First-principles data

GGA-PBEsol predicts that HfTa4W2C7 in R3m (+0.75% biaxial strain in the (0001) plane) has a density of states within about 0.4 eV of the Fermi level of 0.338 states/eV per atom, an energy relative to the unstrained cell of 2.088 meV/atom and a mean in-plane stress, positive in tension of 4.372 GPa.
PBE+D3(BJ) gives W2V2S7Se in Pm a density of states within about 0.4 eV of the Fermi level of 0.449 states/eV per atom.